According to HSE06 ΔSCF on r2SCAN+rVV10 geometries, an O atom (in C13H17HfO; bonded to C and Hf) of reacted Hf(MeCp)2Me(OMe) (split into C13H17HfO (on O) and CH3 (on Cu)) on bare Cu2O(111) (coverage 0.81 per nm²) (remark: its lab check passed, but had no case like this; another termination may be more stable; the surface is metastable, as it has a lower form; includes a rearrangement of the slab; other products may be lower; less sure, as electrons probably drifted into a level that the hole pulls down) has a core-level O 1s binding energy (from the vacuum level of the adsorbate-free surface, calibrated to one measured line) of 536.34 eV and a core-level O 1s binding-energy shift (relative to the substrate's own line) of 0.67 eV. At the r²SCAN level, an O atom (bonded to 2 Ga and 1 Zn; 1.87 Å from the defect) at interstitial H (charge -1; as a hydroxyl; nearest metals Ga at 2.3 Å, Zn at 2.4 Å, Ga at 2.6 Å, Ga at 2.7 Å and Zn at 2.8 Å) in Ga-Zn-O in the amorphous phase (Ga:Zn at. ratio 1:2) (remark: such values missed their lab check; a learned potential made the glass; it may ionize in a larger cell; metals trap two of the electrons, and in HSE06 such forms are almost never as stable as charge +1) shows a quadrupole coupling C_Q of ¹⁷O of 5.56 MHz and a field-gradient asymmetry η of 0.53. At the HISS level, interstitial O near the interface of amorphous HfO2 on amorphous In2O3 (2.9 Å into the amorphous In2O3 from interface 2, bonded to 1 Hf + 2 In at charge +1, bonded to 4 In at charge -2) (remark: one site in one model; the defect moves or rebonds away from this site; not converged with the cell's size; its depth differs with its charge; the same calculation in HSE06 missed its lab check) shows an effective correlation energy U (charge -1) of -1.72 eV. According to ωB97M-V/C-PCM//B3LYP-D4, the H₂O₂-driven aqueous oxidation of the Si-C bond of the cluster Si(OH)F₂-CH₂SiH₃, modelling SiC or SiCO (3 additional explicit water molecules, 1 M etchant, stepwise oxidation) (remark: this method missed its lab check) has a Gibbs energy of the reactant complex relative to the separated reactants (25 °C) of 24.3 kJ/mol, a Gibbs energy of the intermediate relative to the separated reactants (adduct, 25 °C) of 68.0 kJ/mol and a Gibbs energy of the product complex relative to the separated reactants (25 °C) of -300.0 kJ/mol. According to HSE, Al on Ge's site next to interstitial H in diamond-cubic Ge (space group Fd-3m) (at the measured lattice, charge 0, Cs symmetry, local vibrational mode: the 3rd highest of 5) (remark: the cell may be too small) has a harmonic wavenumber (64-site cell, one k-point) of 414 cm-1. According to r²SCAN, Mn substituting for Al at the coincidence interface of RuAl(110) with Ti(0001) (one solute atom per 1.26 nm², matched at 10:18 surface cells, rotated by 5.3°, Ti strained by -2.2% and -4.2%) (remark: this method missed its lab check; an idealized interface, with no sites tried inside the Ti; a lower structure may exist; a lower, rearranged form isn't counted; the conductor would break within itself first) has a Rice-Wang change in the work of separation per solute atom (negative if embrittling) (solute on the RuAl fracture surface) of -0.09 eV and a change in the work of separation per area (solute on the RuAl fracture surface) of -0.01 J/m². At the RPBE//rev-vdW-DF2 level, the reaction Ru(Me-amd)2(CO)2(g) + 17/2 O2(g) → Ru(s) + 6 CO2(g) + 4 HCN(g) + 7 H2O(g) (Me-amd: N,N'-dimethylacetamidinate) (remark: this method missed its lab check, putting depositions too far uphill) shows an electronic reaction energy of -30.46 eV, a reaction free energy with each gas at 1 bar (200 °C) of -35.73 eV, a reaction free energy with each gas at 1 bar (300 °C) of -36.77 eV and a reaction free energy with each gas at 1 bar (400 °C) of -37.80 eV. At the HSE06 ΔSCF on r2SCAN+rVV10 geometries level, a surface O atom (bonded to 2 Hf, and to C of the adsorbate; level with the adsorbate-free surface's top heavy atom) beside intact adsorbed HCOOH on bare (001) surface of monoclinic HfO₂ (adsorbed at a surface density of 0.95 × 10¹⁴ per cm²) (remark: its lab check passed, but had no case like this; the surface is metastable, as it has a lower form; at best metastable, as a reacted form is lower; a bond of the surface opens) shows a core-level O 1s binding energy (from the vacuum level of the adsorbate-free surface, calibrated to one measured line) of 537.48 eV and a core-level O 1s binding-energy shift (relative to the substrate's own line) of 1.43 eV. According to r2SCAN ΔSCF on HSE06 geometries, an O atom (bonded to 2 Al at 1.76 to 1.84 Å and 1 Ga at 1.80 Å; 2.8 Å from the defect's centre; 0.2 Å into the amorphous Al2O3 from the interface) at an O vacancy with added F (charge +1; 1.2 Å into the amorphous In3GaZn2O8 from the interface) in a stack of a-Al₂O₃/a-In₃GaZn₂O₈ stack (remark: atoms' shifts narrowly missed their lab check; one small model of the interface) has a core-level O 1s binding-energy shift (relative to the mean line inside the amorphous Al2O3 without the defect) of 0.27 eV. At the optB86b-vdW on r2SCAN geometries level, the Fe interstitial (Feᵢ) in titanium silicocarbide (space group P6₃/mmc, #194) (remark: not checked against measurements) shows a solution energy (against bulk Fe) of 0.96 eV. According to LC-ωPBE-D3(BJ)/SMD//B3LYP-D4 with no outer waters, C₃H₄N₂ binding to [Ir(H₂O)₆]³⁺ in water (giving [Ir(C₃H₄N₂)(H₂O)₅]³⁺ + H₂O) (ligand, in any protonation state: imidazole) (remark: the same calculation in ωB97M-V/SMD missed its lab check; the method's mean absolute error on like measurements is 10.4 log units) has a log10 of the binding constant at 25 °C of 16.3. According to r²SCAN, interstitial P in Ru2Al3 (space group I4/mmm) (most stable site, P next to 2 Al and 4 Ru, P taken from PH3 with release of H2) (remark: not checked against measurements) has a solution energy (without zero-point energy) of 2.62 eV and a solution energy (with zero-point energy) of 2.46 eV. At the HSE06 ΔSCF on r2SCAN geometries level, a Ga atom (with a share of the trapped electrons; neighbours O at 1.89, 1.97 and 2.02 Å; H at 2.05 Å; nearest metal Ga at 2.40 Å; 1.69 Å from the defect) at an O vacancy holding one H (charge -1; as H on metal; the missing O was bonded to 1 In and 2 Ga; nearest metals Ga at 1.7 Å, Ga at 2.1 Å, Ga at 2.5 Å, In at 3.2 Å and In at 3.4 Å) in amorphous InGaZnO_x (In/Ga/Zn molar ratio 1/2/1) (remark: not checked against measurements; a learned potential made the glass; metals trap two of the electrons, and in HSE06 such forms are almost never as stable as charge +1; includes a lasting rearrangement of the glass; without the cell's charged background, about 0.2 eV higher per unit of positive charge) shows a core-level Ga 2p binding-energy shift (relative to its element's mean in the defect-free film) of -0.53 eV. At the r2SCAN+rVV10 level, the ligand transfer F* + Hacac → acac* + HF, which hands acac to a top Ga atom (originally bonded to 3 N and 3 F) on GaN(0001) with F:Ga(top) = 3:4 (A = 1.40 nm² per surface cell) (remark: other bonds change too; the polar slab has an unscreened field) shows a length of the new O-Ga bond in the product of 1.91 Å. According to r2SCAN ΔSCF on HSE06 geometries, an O atom (bonded to 3 Al at 1.75 to 1.84 Å; 3.0 Å from the defect's centre; 2.8 Å into the amorphous Al2O3 from the interface) at an O vacancy with 2 N in place of 2 O beside it (charge +6; 0.1 Å into the amorphous Al2O3 from the interface) in a stack of amorphous Al2O3 on amorphous InGaZnO4 (remark: atoms' shifts narrowly missed their lab check; one small model of the interface; includes a wider rearrangement of the stack; an unsure alignment; atoms move off their sites) has a core-level O 1s binding-energy shift (relative to the mean line inside the amorphous Al2O3 without the defect) of 2.80 eV. At the HSE level, C on Si's site next to N on C's site in 4H-SiC (space group P63mc) (4H polytype, charge 0, spin 1/2, on the hexagonal site of C and the quasi-cubic site of Si, about Cs symmetry, nucleus: C with 3 C at 1.57 Å, part of the defect and with the most spin) shows a principal ¹³C hyperfine value (smallest in size) of 46.8 MHz, a principal ¹³C hyperfine value (middle in size) of 46.8 MHz, a principal ¹³C hyperfine value (largest in size) of 233 MHz and a core-polarization part of the isotropic ¹³C hyperfine coupling of -75.4 MHz. According to LC-ωPBE-D3(BJ)/SMD//B3LYP-D4, the reaction in which H₂SO₅ oxidises the Ge–Ge bond of the germanium model fragment Ge(GeH₃)₂(OH)-GeH₃ in an aqueous medium (+3 explicit H2O, [preassociated etchant] = 1 M, one-step oxidation) (remark: this method missed its lab check) has a Gibbs energy of the reactant complex relative to the separated reactants (25 °C) of 1.8 kJ/mol, a Gibbs energy of the transition state relative to the separated reactants (2 Ge-O bonds form, Ge-Ge breaks, O-O breaks and H transfer, 25 °C) of 129.1 kJ/mol and a Gibbs energy of the product complex relative to the separated reactants (25 °C) of -384.2 kJ/mol. According to rev-vdW-DF2, an adlayer of atomic Cl on Al/Cu-terminated θ-CuAl2(101) (1.41 nm² cell) (remark: the surface itself rearranges) has a work function (7.1 per nm²) of 5.25 eV, a mean Bader charge per adsorbate (7.1 per nm²) of -0.76 e, a work function (8.5 per nm²) of 5.47 eV, a mean Bader charge per adsorbate (8.5 per nm²) of -0.75 e, a work function (9.9 per nm²) of 5.25 eV and a mean Bader charge per adsorbate (9.9 per nm²) of -0.76 e. According to rev-vdW-DF2, Al(Me-amd)Cl2 adsorbed on Al/Rh-terminated RhAl(110) (Me-amd: N,N'-dimethylacetamidinate) (remark: this method missed its lab check on binding energies) has a harmonic free energy of adsorption at 10 Pa (200 °C) of -0.20 eV and a harmonic free energy of adsorption at 10 Pa (300 °C) of 0.13 eV. According to PBEsol on r2SCAN geometries, Be migration by the vacancy mechanism in W2C (space group P-31m) (on W's site, paired with a vacancy of W) (remark: the same calculation in r2SCAN missed its lab check) has an activation energy of diffusion at a fixed vacancy concentration of 2.40 eV. According to r²SCAN, a Zn atom (bonded to 5 O; 2.84 Å from the defect) at interstitial H (charge +1; as a hydroxyl; nearest metals Ga at 2.5 Å, Zn at 2.6 Å, Zn at 2.8 Å, In at 2.9 Å and In at 2.9 Å) in amorphous InGaZnO_x (In/Ga/Zn molar ratio 2/3/1) (remark: not checked against measurements; a learned potential made the glass; without the cell's charged background, about 0.2 eV higher per unit of positive charge; with the core hole its sign may differ) has an initial-state Zn 1s binding-energy shift (relative to its element's mean in the defect-free film) of -0.47 eV and an initial-state Zn 1s binding-energy shift (relative to the same atom without the defect) of 0.13 eV. According to HSE06//r2SCAN+rVV10, the reaction O(surface) + F2(g) → 2 F(surface) + 1/2 O2(g) on initially bare (110)-oriented rutile SnO₂ after replacement of 3.1 × 10¹⁴ O atoms/cm² with 2 F per atom removed (A = 1.29 nm² per surface cell) (remark: not checked against measurements; sensitive to the slab's thickness) has a mean reaction energy (from zero up to this coverage) of -4.94 eV. According to RPBE on r2SCAN geometries, Bi on B's site in TaB2 (space group P6/mmm) (remark: not checked against measurements) has a solution energy (against bulk Bi and bulk B) of 12.80 eV. At the GGA-PBEsol level, KTaO3 (space group Pm-3m) (cubic perovskite structure, in tension along [100], other stresses relaxed) (remark: not checked against measurements; in r2SCAN an instability sets in before the peak) shows an engineering tensile strain at the peak stress of 22.5 %.